[HSE06] CoNi12Au3 [P4/mmm] (remark: doubtful: the cell isn't fully relaxed): net moment = 0.82 μB per atom
[r²SCAN] HfTiZr4Ga4 [P4/m] (remark: doubtful): net moment = 0.36 μB per atom
[mBEEF] VCo4Ga3 [I4/mmm]: net moment = 0.31 μB per atom
[LDA] Be5Fe [F-43m], under uniaxial strain of +3% in the [001] direction: net moment = 0.20 μB per atom
[r²SCAN-L] IrCo5 [P-62m]: net moment = 1.48 μB per atom
[r²SCAN] Fe2PdMn6 [C2/m], +1.6% (001) biaxial strain (remark: not the ground state; doubtful): net moment = 1.15 μB per atom
[LDA] URh2Ge2 [I4/mmm], under uniaxial strain of +1.6% in the [100] direction: net moment = 0.00 μB per atom
[PBEsol] CoNiCu2 [P-6m2]: net moment = 0.44 μB per atom